Simulation summary

Crystal & Space group & Method & Result \\
\hline
tetragonal TaNi$_{4}$Al$_{5}$ & P4/mmm, no. 123 & r²SCAN & interband imaginary permittivity ε″ at 3 eV 12; interband imaginary permittivity ε″ at 5 eV 9.7 \\
Sm2Rh3Ge & R-3m & r²SCAN & interband imaginary permittivity ε″ at 0.5 eV 36; interband imaginary permittivity ε″ at 0.75 eV 45; interband imaginary permittivity ε″ at 1 eV 31; interband imaginary permittivity ε″ at 1.25 eV 35; interband imaginary permittivity ε″ at 1.5 eV 32; interband imaginary permittivity ε″ at 2 eV 25 \\
tetragonal Sr$_{2}$Pd$_{3}$AuBi$_{4}$ & P$\bar{4}$m2, no. 115 & r2SCAN+rVV10 & interband imaginary permittivity ε″ at 0.5 eV 64; interband imaginary permittivity ε″ at 0.75 eV 49; interband imaginary permittivity ε″ at 1 eV 30; interband imaginary permittivity ε″ at 1.25 eV 27; interband imaginary permittivity ε″ at 1.5 eV 15; interband imaginary permittivity ε″ at 2 eV 9.8 \\
orthorhombic CuAg$_{2}$ZnGa & Imm2, no. 44 & r²SCAN & interband imaginary permittivity ε″ at 0.5 eV 54; interband imaginary permittivity ε″ at 0.75 eV 39; interband imaginary permittivity ε″ at 1 eV 27; interband imaginary permittivity ε″ at 1.25 eV 25; interband imaginary permittivity ε″ at 1.5 eV 28; interband imaginary permittivity ε″ at 2 eV 14 \\
orthorhombic Sc$_{3}$PtC$_{4}$ & Immm, no. 71 & r²SCAN & interband imaginary permittivity ε″ at 0.5 eV 23; interband imaginary permittivity ε″ at 0.75 eV 14; interband imaginary permittivity ε″ at 1 eV 18; interband imaginary permittivity ε″ at 1.25 eV 17; interband imaginary permittivity ε″ at 1.5 eV 15; interband imaginary permittivity ε″ at 2 eV 16 \\
La2YCoBi & P4/mmm & r2SCAN+rVV10 & interband imaginary permittivity ε″ at 0.5 eV 21; interband imaginary permittivity ε″ at 0.75 eV 27; interband imaginary permittivity ε″ at 1 eV 25; interband imaginary permittivity ε″ at 1.25 eV 22; interband imaginary permittivity ε″ at 1.5 eV 17; interband imaginary permittivity ε″ at 2 eV 16 \\
hexagonal ThCu$_{2}$In & P6$_{3}$/mmc, no. 194 & r²SCAN & interband imaginary permittivity ε″ at 0.5 eV 35; interband imaginary permittivity ε″ at 0.75 eV 34; interband imaginary permittivity ε″ at 1 eV 39; interband imaginary permittivity ε″ at 1.25 eV 35; interband imaginary permittivity ε″ at 1.5 eV 33; interband imaginary permittivity ε″ at 2 eV 21 \\
cubic YAu$_{5}$ & F$\bar{4}$3m, no. 216 & r²SCAN & interband imaginary permittivity ε″ at 0.5 eV 118; interband imaginary permittivity ε″ at 0.75 eV 53; interband imaginary permittivity ε″ at 1 eV 23; interband imaginary permittivity ε″ at 1.25 eV 19; interband imaginary permittivity ε″ at 1.5 eV 21; interband imaginary permittivity ε″ at 2 eV 18 \\
CoAs2 & Pnnm & r²SCAN & interband imaginary permittivity ε″ at 0.5 eV 2.1; interband imaginary permittivity ε″ at 0.75 eV 0.57; interband imaginary permittivity ε″ at 1 eV 5.0; interband imaginary permittivity ε″ at 1.25 eV 10; interband imaginary permittivity ε″ at 1.5 eV 10; interband imaginary permittivity ε″ at 2 eV 13 \\
orthorhombic Ca$_{2}$AuGa & Amm2, no. 38 & r²SCAN & interband imaginary permittivity ε″ at 3 eV 5.4; interband imaginary permittivity ε″ at 5 eV 4.9 \\
monoclinic La$_{2}$AuZn$_{2}$ & C2/m, no. 12 & r²SCAN & interband imaginary permittivity ε″ at 0.5 eV 98; interband imaginary permittivity ε″ at 0.75 eV 61; interband imaginary permittivity ε″ at 1 eV 43; interband imaginary permittivity ε″ at 1.25 eV 33; interband imaginary permittivity ε″ at 1.5 eV 24; interband imaginary permittivity ε″ at 2 eV 15 \\
orthorhombic SnAs$_{2}$Te$_{4}$ & Cmcm, no. 63 & r2SCAN+rVV10 & interband imaginary permittivity ε″ at 3 eV 17; interband imaginary permittivity ε″ at 5 eV 4.0 \\
CaGaAs & Pnma & r²SCAN & interband imaginary permittivity ε″ at 0.5 eV 22; interband imaginary permittivity ε″ at 0.75 eV 9.4; interband imaginary permittivity ε″ at 1 eV 5.1; interband imaginary permittivity ε″ at 1.25 eV 3.7; interband imaginary permittivity ε″ at 1.5 eV 4.0; interband imaginary permittivity ε″ at 2 eV 14 \\
rhombohedral LaMg$_{6}$Ag & R$\bar{3}$m, no. 166 & r²SCAN & interband imaginary permittivity ε″ at 3 eV 9.4; interband imaginary permittivity ε″ at 5 eV 1.8 \\
Co2Pd4As3 & Amm2 & r²SCAN & interband imaginary permittivity ε″ at 3 eV 13; interband imaginary permittivity ε″ at 5 eV 6.9 \\
hexagonal Ti$_{3}$Pt$_{3}$Al$_{2}$ & P6$_{3}$/mcm, no. 193 & r²SCAN & interband imaginary permittivity ε″ at 0.5 eV 36; interband imaginary permittivity ε″ at 0.75 eV 44; interband imaginary permittivity ε″ at 1 eV 44; interband imaginary permittivity ε″ at 1.25 eV 46; interband imaginary permittivity ε″ at 1.5 eV 36; interband imaginary permittivity ε″ at 2 eV 23 \\
cubic MnPdCuGa & F$\bar{4}$3m, no. 216 & r²SCAN & interband imaginary permittivity ε″ at 0.5 eV 32; interband imaginary permittivity ε″ at 0.75 eV 20; interband imaginary permittivity ε″ at 1 eV 7.2; interband imaginary permittivity ε″ at 1.25 eV 5.5; interband imaginary permittivity ε″ at 1.5 eV 14; interband imaginary permittivity ε″ at 2 eV 7.0 \\
tetragonal ScTiCu$_{4}$ZnGa & P4/mmm, no. 123 & r²SCAN & interband imaginary permittivity ε″ at 3 eV 12; interband imaginary permittivity ε″ at 5 eV 14 \\
monoclinic Sr$_{2}$PdGe$_{2}$ & C2/m, no. 12 & r²SCAN & interband imaginary permittivity ε″ at 3 eV 8.5; interband imaginary permittivity ε″ at 5 eV 5.8 \\
sudburyite (PdSb) & P6$_{3}$/mmc, no. 194 & r²SCAN & interband imaginary permittivity ε″ at 0.5 eV 47; interband imaginary permittivity ε″ at 0.75 eV 44; interband imaginary permittivity ε″ at 1 eV 33; interband imaginary permittivity ε″ at 1.25 eV 30; interband imaginary permittivity ε″ at 1.5 eV 26; interband imaginary permittivity ε″ at 2 eV 15 \\
monoclinic Sc$_{6}$Ge$_{2}$PSe$_{3}$ & C2/m, no. 12 & r²SCAN & interband imaginary permittivity ε″ at 0.5 eV 1.8; interband imaginary permittivity ε″ at 0.75 eV 4.7; interband imaginary permittivity ε″ at 1 eV 8.7; interband imaginary permittivity ε″ at 1.25 eV 12; interband imaginary permittivity ε″ at 1.5 eV 14; interband imaginary permittivity ε″ at 2 eV 13 \\
Hf2RhCu3 & P4mm & r²SCAN & interband imaginary permittivity ε″ at 0.5 eV 44; interband imaginary permittivity ε″ at 0.75 eV 35; interband imaginary permittivity ε″ at 1 eV 21; interband imaginary permittivity ε″ at 1.25 eV 17; interband imaginary permittivity ε″ at 1.5 eV 16; interband imaginary permittivity ε″ at 2 eV 17 \\
orthorhombic Rh$_{5}$PtGa$_{6}$ & Immm, no. 71 & r²SCAN & interband imaginary permittivity ε″ at 3 eV 13; interband imaginary permittivity ε″ at 5 eV 5.9 \\
tetragonal WIrZn & P4/nmm, no. 129 & r²SCAN & interband imaginary permittivity ε″ at 0.5 eV 33; interband imaginary permittivity ε″ at 0.75 eV 22; interband imaginary permittivity ε″ at 1 eV 23; interband imaginary permittivity ε″ at 1.25 eV 27; interband imaginary permittivity ε″ at 1.5 eV 33; interband imaginary permittivity ε″ at 2 eV 27 \\
orthorhombic LuPtGa & Pnma, no. 62 & r²SCAN & interband imaginary permittivity ε″ at 3 eV 12; interband imaginary permittivity ε″ at 5 eV 7.0 \\
Au2InSn3 & Ibam & r²SCAN & interband imaginary permittivity ε″ at 3 eV 12; interband imaginary permittivity ε″ at 5 eV 3.0 \\
C15 ZrZn2 & Fd-3m & r²SCAN & interband imaginary permittivity ε″ at 3 eV 12; interband imaginary permittivity ε″ at 5 eV 9.3 \\
tetragonal LiAg$_{5}$Cl$_{8}$ & I$\bar{4}$, no. 82 & r²SCAN & interband imaginary permittivity ε″ at 3 eV 0.22; interband imaginary permittivity ε″ at 5 eV 1.4 \\
orthorhombic Sc$_{2}$HfSe$_{4}$ & Cmmm, no. 65 & r²SCAN & interband imaginary permittivity ε″ at 3 eV 7.1; interband imaginary permittivity ε″ at 5 eV 7.8 \\
tetragonal Y$_{5}$Ag & P4/mmm, no. 123 & r²SCAN & interband imaginary permittivity ε″ at 3 eV 9.6; interband imaginary permittivity ε″ at 5 eV 4.1 \\
Ca2Pd6P & R-3m & r²SCAN & interband imaginary permittivity ε″ at 0.5 eV 31; interband imaginary permittivity ε″ at 0.75 eV 47; interband imaginary permittivity ε″ at 1 eV 33; interband imaginary permittivity ε″ at 1.25 eV 27; interband imaginary permittivity ε″ at 1.5 eV 23; interband imaginary permittivity ε″ at 2 eV 12 \\
rhombohedral Zr$_{6}$OS & R$\bar{3}$, no. 148 & r²SCAN & interband imaginary permittivity ε″ at 0.5 eV 40; interband imaginary permittivity ε″ at 0.75 eV 37; interband imaginary permittivity ε″ at 1 eV 36; interband imaginary permittivity ε″ at 1.25 eV 33; interband imaginary permittivity ε″ at 1.5 eV 26; interband imaginary permittivity ε″ at 2 eV 23 \\